Simulation summary

When the (101) Ir$_4$Rh$_3$ surface in I4/mmm (thickness t = 8.0 Å) is calculated with LDA, the work function φ is 4.8 eV.
When the point defect Fe$_\text{Sn}$ in ζ′-Au$_5$Sn (1 out of 4) is calculated with r²SCAN (remark: doubtful), the average DOS within approximately ±0.4 eV of the Fermi level is 0.355 states/eV per atom and the total spin moment m$_s$ of the cell is 3.63 Bohr magnetons.
We ran HSE06 on Y$_2$In$_4$O$_9$ in Cm and found that its calculated band-gap energy is 3.1 eV.
We ran mBEEF on the point defect Ga$_\text{Cd}$ in UCdO$_4$ in R$\bar{3}$m (1 out of 4) and found that its total spin moment m$_s$ of the cell is 1.001 Bohr magnetons and its largest single-site spin moment (m$_{max}$) is 0.307 Bohr magnetons.
When the point defect Zn$_\text{Mg}^{0}$ (site 1 of 3) in Mg$_5$ZnO$_6$ in P4/mmm (48-atom supercell, elemental reference states) is calculated with PBEsol, the ΔE$_f$ is 2.8 eV.
We ran PBEsol on the (001) MgCo$_4$Sn$_6$ surface in I$\bar{4}$2m (thickness t = 4.7 Å) and found that its E$_{surf}$ is 1.4 J m-2.
When the point defect V$_\text{O}^{0}$ in YCu$_7$O$_{12}$ in Im$\bar{3}$ (40-atom supercell) is calculated with HSE06, the average DOS within approximately ±0.4 eV of the Fermi level is 0.243 states/eV per atom.
We ran PBEsol on the point defect Al$_\text{Sb}$ (site 2 of 2) in hexagonal GeSb$_4$Te$_7$ in P$\bar{3}$m1 (1 out of 16) (remark: doubtful: it includes the strain energy of another functional's geometry) and found that its ΔE$_{sub}$ is -0.4 eV.
When the (100) CaMgSi$_2$P$_4$ surface in I$\bar{4}$ (thickness t = 15.8 Å) is calculated with optB88-vdW (remark: doubtful: it includes the strain energy of another functional's geometry), the E$_{surf}$ is 1.0 J m-2.
We ran PBEsol on the point defect Mn$_\text{Cr}$ in VCr$_2$AlB$_4$ in Pmmm (1 out of 8) and found that its average DOS within approximately ±0.4 eV of the Fermi level is 0.380 states/eV per atom.
We ran WC on Cu substituting for Fe in Y2FeZnC in P4/mmm (1 in 6) (remark: doubtful: it includes the strain energy of another functional's geometry) and found that its ΔE$_{sub}$ is 1.0 eV.
We ran HSE06 on a (100) film of Co2Pd2Ni5 (about 10 Å thick (on the ordered crystal's own axes), with Mn for the outermost Co) and found that its calculated band-gap energy is 0.0 eV.